First-principles data

formula & symmetry & case & functional & remark & result \\
\hline
(3 3 10) symmetric tilt boundary with tilt axis [1$\bar{1}$0] in C11b WSi$_2$ & - & - & r2SCAN & - & shortest silicon-silicon distance 2.29 Å; shortest Si-W contact 2.43 Å; shortest tungsten-tungsten distance 2.94 Å \\
reaction Ti(N(CH3)2)2(Cp)* → Ti(N(CH3)2)2* + (Cp)* on Al-terminated γ-TiAl(110) & - & - & RPBE//rev-vdW-DF2 & the saddle has no imaginary mode on a rigid slab; DFT didn't follow the whole path & activation barrier relative to the adsorbed reactant 1.22 eV \\
one Mg atom filling a monovacancy 3.7 Å beneath the Rh(100) surface & - & - & RPBE on rescaled rev-vdW-DF2 geometries & the same calculation in rev-vdW-DF2 missed its lab check on pure metals & E$_{sub}$ (Mg replacing Rh, solid Mg and Rh as references) -0.66 eV \\
amorphous In-Ga oxide (In:Ga = 3:1) & - & O atom (neighbours Ga at 1.88 Å (which has 4 O), In at 2.16 Å (6 O), In at 2.25 Å (5 O), In at 2.25 Å (6 O)), defect-free, quenched sample 3, 1 eV broadening, energy scale calibrated to ZnO's measured peak & r2SCAN with half a core hole & such values missed their lab check; a learned potential made the glass & O K-edge onset energy (σ = 0.25 Mb) 532.00 eV; absorption-weighted mean photon energy ⟨E⟩ at the O K edge from 528 to 548 eV 538.91 eV; E$_{peak}$ (O K-edge XAS, peak 1 of 2) 536.0 eV; energy position of oxygen K-edge XANES peak 2 of 2 538.7 eV \\
amorphous SiO$_2$ with one OH group per six Si atoms (Si$_{36}$O$_{75}$H$_6$ model) & - & reaction Si-OH + H2O → Si-OH + H2O of one molecule with one Si-OH bond, at one 1.61 Å bond picked as typical, with the attacked Si bonded to 4 O, and the leaving O to 1 H and 1 Si at an angle of 127° to the bond, at the transition state & r2SCAN+rVV10 & the glass is a bond-switching model & ν$_{imag}$ (rest of the glass frozen) 635 cm-1; d(Si–O) between the attacked and leaving atoms 1.78 Å; r(Si_attacked–O_molecule) 1.86 Å; O–H distance (O from the molecule, H the transferred atom) 1.38 Å; O(leaving)–H(transferred) distance 1.09 Å \\
a-InGaZnO$_4$ model prepared by cooling at 3 K/ps & - & Ga atom (bonded to 5 O; to 4 O without the defect; 2.37 Å from the defect) at interstitial H (charge -1; as a hydroxyl; nearest metals Ga at 2.4 Å, In at 2.7 Å, Ga at 2.7 Å, In at 2.9 Å and Ga at 3.2 Å) & r2SCAN & such values missed their lab check; a learned potential made the glass; it may ionize in a larger cell; metals trap two of the electrons, and in HSE06 such forms are almost never as stable as charge +1 & ⁷¹Ga quadrupolar coupling constant C_Q 20.6 MHz; asymmetry parameter η of the electric field gradient tensor 0.85 \\
T-phase (P42/nmc) HfO$_2$ (001) film with 6 layers of metal ions and vacuum on both sides & - & Miller indices referred to a 3.6 × 3.6 × 5.2 Å cell, 2 HF adsorbed per 25 Å² surface cell on each side & HSE06 on r2SCAN+rVV10 geometries & not checked against measurements; it may have no barrier to the lower form; sensitive to the arrangement of H; only metastable & abs. face-to-face vacuum-level offset 0.02 eV; shift in bulk-based ionization potential from the bare-slab value (averaged over both surfaces) -0.36 eV \\
β-Si3N4 & P63/m & C on N's site next to C on Si's site, charge -3, on the N site with 3 Si at 1.73 to 1.74 Å, atom: C with 1 C at 1.37 Å, 1 N at 1.46 Å and 1 Si at 1.97 Å, part of the defect & r2SCAN & - & net Bader charge on C in the ground state -0.18 e \\